Calculated properties

amorphous HfO₂ with 6.7 OH per nm², then with OH replaced by F at 3.3 per nm², recoil ejection of HfF2 from the surface, outward kick normal to the surface on all of HfF₂ including shared ligands, 4 Hf-O and 1 F-Hf bonds to the surface, Hf 1.91 Å below the highest atom, A = 1.19 nm², T = 0 K / r²SCAN (remark: a learned potential made the glass) / average Bader charge on the bonded O neighbours prior to recoil: -1.29 e